DFT results

Within r2SCAN, cobalt segregated at the Ir(111)∥N-terminated wz-AlN(000-1) coincidence interface (lowest-energy site, one solute atom per 0.77 nm², 4:3 surface unit cell match, twist angle 30°, AlN strain 1% and 1%) (remark: an idealized interface, with no sites tried inside the AlN) is found to have a shortest Co–Ir interatomic distance involving the solute of 2.53 Å, a shortest Co–Al interatomic distance involving the solute of 2.74 Å, a shortest Co–N interatomic distance involving the solute of 2.88 Å, a net atomic charge of the Co solute (Bader) of 0.65 e, a magnetic moment of the Co solute (Hirshfeld) of 2.06 Bohr magnetons and a Voronoi volume of the Co solute of 13.8 Å^3.